Calculated properties

PBEsol predicts that orthorhombic Mg3STe2 [Imm2, No. 44] has a ΔEf of -1.0 eV/atom.
LDA gives monoclinic NbSn2S6 [C2/m, No. 12] (remark: doubtful: it includes the strain energy of another functional's geometry) a ΔEf of -0.7 eV/atom.
LDA gives monoclinic Mg2PbO4 [C2/m, No. 12] a ΔEf of -2.3 eV/atom.
PBEsol predicts that triclinic Hg2SnGeAs3P [P1, No. 1] has a ΔEf of 0.0 eV/atom.
r²SCAN gives monoclinic Na3BrI2 [Cc, No. 9] (remark: doubtful: it includes the strain energy of another functional's geometry) a ΔEf of -1.6 eV/atom.
r²SCAN predicts that orthorhombic Ag2HgGeTe4 [Pmn21, No. 31] has a ΔEf of -0.1 eV/atom.
rev-vdW-DF2 predicts that tetragonal Tl2HfBr5I [I4mm, No. 107] has a ΔEf of -1.4 eV/atom.
HSE06 predicts that hexagonal TiPdSi [P-62m, No. 189] has a ΔEf of -0.9 eV/atom.
r²SCAN gives cubic Sc2GeO4 [Fd-3m, No. 227] a ΔEf of -2.9 eV/atom.
PBEsol predicts that hexagonal WGe2 [P6222, No. 180] has a ΔEf of 0.1 eV/atom.
r2SCAN+D3(BJ) predicts that monoclinic Sc4H11F [Cm, No. 8] has a ΔEf of -0.9 eV/atom.
mBEEF predicts that HfZr3Co4Pd4In4 [P-43m] (remark: doubtful: it includes the strain energy of another functional's geometry) has a ΔEf of -0.6 eV/atom.
PET-OMAD-S (machine-learned potential) predicts that ScAl2N3 [Amm2] has a ΔEf of -1.5 eV/atom.
HSE06 predicts that rhombohedral VPt2Al4 [R-3m, No. 166] (remark: not the ground state) has a ΔEf of -1.0 eV/atom.
PBEsol gives monoclinic Au3AlSbBi [P21/m, No. 11] a ΔEf of -0.1 eV/atom.
vdW-DF2 predicts that orthorhombic H5PCl2 [Imm2, No. 44] has a ΔEf of -0.3 eV/atom.
r²SCAN predicts that Ru2CoAl3 [Cmmm] has a ΔEf of -0.7 eV/atom.
PBEsol gives Hf2ZrSiO8 [P-42m] a ΔEf of -3.3 eV/atom.
r²SCAN gives monoclinic TaNb2Ni2Al7 [Cm, No. 8] a ΔEf of -0.3 eV/atom.
r²SCAN gives Zr5Sb4 [P63/mcm] a ΔEf of -0.8 eV/atom.
HSE06 gives rhombohedral In2Ga2PSb3 [R-3m, No. 166] a ΔEf of 0.0 eV/atom.
MACE-MPA-0 (machine-learned potential) gives Sr2Cu2ZnO2Se2 [I4/mmm] a ΔEf of -1.5 eV/atom.
HSE06 gives tetragonal LaCuSe [P4/nmm, No. 129] (remark: doubtful: it includes the strain energy of another functional's geometry) a ΔEf of -0.9 eV/atom.
mBEEF predicts that tetragonal ScNiGa5 [P4/mmm, No. 123] has a ΔEf of -0.5 eV/atom.